Simulation summary

## Ba3SrAu (space group Cm, #8)
r2SCAN results
5p-projected electron count per Ba site in the occupied bands: 6.0
mean energy of the filled barium 5p states measured from the Fermi level: -14.62 eV
5d-projected electron count per Au site in the occupied bands: 9.9
mean energy of the filled gold 5d states measured from the Fermi level: -4.62 eV

## Fr2NaAsO4 (space group P21/m, #11)
r2SCAN results
4s-projected electron count per As site in the occupied bands: 0.5
VBM-referenced center of mass of the occupied As 4s partial DOS: -7.38 eV
4p-projected electron count per As site in the occupied bands: 1.2
VBM-referenced center of mass of the occupied As 4p partial DOS: -3.64 eV
2p-projected electron count per O site in the occupied bands: 5.1
VBM-referenced center of mass of the occupied O 2p partial DOS: -1.40 eV

## Sc2MgPt9 (space group P4/mmm, #123)
r2SCAN results
3d-projected electron count per Sc site in the occupied bands: 1.9
mean energy of the filled scandium 3d states measured from the Fermi level: -3.10 eV
5d-projected electron count per Pt site in the occupied bands: 9.0
mean energy of the filled platinum 5d states measured from the Fermi level: -3.36 eV

## Sr2Pd4Sb3P (space group P-4m2, #115)
r2SCAN results
4d-projected electron count per Pd site in the occupied bands: 9.4
mean energy of the filled palladium 4d states measured from the Fermi level: -3.33 eV
5s-projected electron count per Sb site in the occupied bands: 1.7
mean energy of the filled antimony 5s states measured from the Fermi level: -9.70 eV
5p-projected electron count per Sb site in the occupied bands: 3.7
mean energy of the filled antimony 5p states measured from the Fermi level: -3.22 eV